| crystal | space group | system | functional | result | experiment |
|---|---|---|---|---|---|
| CuZn2GaS4 | I-4 | - | DFT (r2SCAN) | energy relative to competing phases 5 meV atom⁻¹ | - |
| Li2In3 | P4/nmm | - | DFT (r2SCAN) | energy width of the hyperbolic regime 0.00 eV; C* (CIE L*C*h) 2; CIELAB L* 91; redness (a*) -2; b* (yellowness/blueness) -1; smallest principal value of ħω_p 4.95 eV | - |
| HfTi2Os3 | P4/mmm | pair: Hf Ti | a learned potential | energy cost of the most favorable two-atom site exchange from a machine learning interatomic potential, in cells relaxed by that potential and not by DFT 0.12 eV; MLIP energy of the most stable alternative ordering relative to the crystal (smallest cells, or any cell if clearly below the crystal, relaxed with the MLIP but not DFT) 9 meV atom⁻¹ | - |
| LuTiNbO6 | P3 | - | hybrid DFT (HSE06) | static εr 31.2 | - |
| indium phosphide (InP) | - | - | hybrid DFT (HSE06) | magnetic moment 0.00 μ_B/atom | - |
| ThTe2Se | Cmcm | - | r2SCAN+rVV10 | flat-surface absorptance averaged over the solar spectrum 47 %; Q_LSP (−ε′/ε″) at 1550 nm 2.09; R at 1550 nm 69 %; 1550 nm reflectivity contrast between light polarizations 66 points | - |
| Ca2Nb2O7 | Cc | - | DFT (r2SCAN) | mass density 4.41 g cm⁻³; energy relative to competing phases 38 meV atom⁻¹; cohesive energy Ec 6.52 eV per atom | Ca2Nb2O7 (P21): density 4.39 g/cm³ |
| Na2Zr2P2O | I4/mmm | - | r2SCAN+rVV10 | mass density 3.71 g cm⁻³; energy relative to competing phases 196 meV atom⁻¹; cohesive energy Ec 4.91 eV per atom; total density of states (TDOS) at EF 0.33 per eV per atom | - |